At the HSE06 hybrid DFT level, CsGeSbI6 (P312) (at 1 GPa) (remark: without LO-TO splitting) shows a maximum zone-center phonon frequency (no LO-TO splitting) of 168 cm⁻¹. According to r2SCAN meta-GGA, AlNaTe2 (I-42d) (in the AgAlTe2 lattice) (remark: without LO-TO splitting) has a maximum zone-center phonon frequency (no LO-TO splitting) of 351 cm⁻¹. At the BEEF-vdW level, In2RhIr (Fm-3m) (remark: without LO-TO splitting) shows a maximum zone-center phonon frequency (no LO-TO splitting) of 162 cm⁻¹. According to r2SCAN meta-GGA, SnCuLaS3 (P21/m) (under biaxial strain of +1% in the (001) plane) (remark: doubtful: it relaxed to a cell whose proportions differ from the given one's by over 8%; without LO-TO splitting) has a maximum zone-center phonon frequency (no LO-TO splitting) of 303 cm⁻¹.